Formula & Symmetry & Case & Method & Result \\
\hline
In3TeSe3 (0001) & R-3 & 3 Se termination above 3 In & r2SCAN+rVV10 & Δz of surface Se (positive away from the slab center) 0.00 angstrom \\
cubic perovskite BaNbO3 & Pm-3m & (111) surface, ending in half a plane of Nb over BaO3 & r2SCAN & Δz of surface Nb (positive away from the slab center) -0.44 angstrom \\
YCo4B4 (1 0 0) & P42/nmc & B termination above a half layer of Co and YCo2B2 & r2SCAN & Δz of surface B (positive away from the slab center) -0.39 angstrom \\
LaPtGa2Al4 (1 0 2) & P4/mmm & Al termination above Ga & r2SCAN & Δz of surface Al (positive away from the slab center) -0.34 angstrom \\
RhZn5 (0 0 1) & Immm & 2 Zn termination above RhZn & r2SCAN & Δz of surface Zn (positive away from the slab center) 0.02 angstrom \\
Hf2AlSi2 (1 2 1) & Immm & Hf termination above Si & r2SCAN & Δz of surface Hf (positive away from the slab center) -0.30 angstrom \\
Cu4TiTe4 (1 0 1) & I-42m & a half layer of Cu termination above Te & r2SCAN & Δz of surface Cu (positive away from the slab center) -0.38 angstrom \\
HfSnO4 (1 0 0) & Cmmm & O termination above HfSnO2 & r2SCAN & Δz of surface O (positive away from the slab center) 0.00 angstrom \\